| Crystal | Space group | System | Functional | Remark | Specific surface energy [J/m²] |
|---|---|---|---|---|---|
| rhombohedral Zr2CN | #166 | (10-10) surface plane, 4.7 Å film | DFT (r2SCAN) | doubtful: it includes the strain energy of another functional's geometry | 3.31 |
| hexagonal CoFe | #187 | (11-20) surface plane, 5.0 Å film | MEAM (force field) | - | 2.30 |
| trigonal Ga2AlPAs2 | #156 | (11-20) surface plane, 4.0 Å film | SevenNet-l3i5 (machine-learned potential) | - | 0.53 |
| Cd2HgSeTe2 | P3m1 | (11-20) surface, 4.5 Å film | DFT-PBEsol | - | 0.20 |
| monoclinic IrCoSi2 | #4 | (100) surface plane, 9.1 Å film | revPBE | doubtful: it includes the strain energy of another functional's geometry | 1.97 |
| orthorhombic PdSn4 | #68 | (110) surface plane, 8.6 Å film | DFT-PBEsol | doubtful: it includes the strain energy of another functional's geometry | 0.65 |
| NiAl | C2/m | (100) surface, 21.4 Å film | DFT (r2SCAN) | - | 2.13 |
| BiVN2F2 | Cmmm | (010) surface, 15.1 Å film | MACE-MPA-0 (machine-learned potential) | - | 0.11 |
| orthorhombic PtSn4 | #68 | (001) surface plane, 9.8 Å film | WC | doubtful: it includes the strain energy of another functional's geometry | 0.86 |
| tetragonal SnGeO4 | #113 | (001) surface plane, 12.2 Å film | MACE-MPA-0 (machine-learned potential) | - | 2.09 |
| orthorhombic magnesium silicon nitride | #33 | (100) surface plane, 8.0 Å film | SevenNet-l3i5 (machine-learned potential) | - | 1.89 |
| trigonal GaAlAsSb | #156 | (11-20) surface plane, 4.2 Å film | DFT-PBEsol | - | 0.47 |